The silver impurity atom on the (111) facet of Ni (nickel) (Fm-3m, cubic) (unreconstructed, with the B step (close-packed, with a triangular microfacet), on the vicinal (332) surface with terraces 11.3 Å wide, one Ag per 7.3 Å of step, with Ag in place of a top-layer Ni atom at the step's foot) was studied in DFT-PBEsol (remark: converged only to about 0.04 eV), where its work function minus that of the bare surface equals -0.01 eV. Within DFT-PBEsol, the solute Cu on the (0001) surface of Ru (P63/mmc) (unreconstructed, with the A step (close-packed, with a square microfacet), on the vicinal (01-19) surface with terraces 10.5 Å wide on average, between A and B steps in turn, one Cu per 8.1 Å of step, with Cu as an adatom on the terrace, in an hcp hollow) (remark: converged only to about 0.04 eV) is found to have a work function minus that of the bare surface of -0.15 eV. Atomic nitrogen adsorbed on the (100) surface of Cu (copper) (Fm-3m, cubic) (unreconstructed, with the step along [011], on the vicinal (9 -1 1) surface with terraces 11.4 Å wide, one N per 7.6 Å of step, with N at the step, bonded to 2 Cu of the step's edge and 2 Cu of the terrace) was studied in DFT-PBEsol (remark: converged only to about 0.04 eV), where its work function minus that of the bare surface equals 0.19 eV. Within DFT-PBEsol, atomic sulfur adsorbed on the (111) surface of Ag (silver) (Fm-3m, cubic) (unreconstructed, with the A step (close-packed, with a square microfacet), on the vicinal (557) surface with terraces 14.1 Å wide, one S per 8.6 Å of step, with S in the terrace's middle, in an hcp hollow, bonded to 3 Ag of the terrace) (remark: converged only to about 0.04 eV) is found to have a work function minus that of the bare surface of 0.25 eV.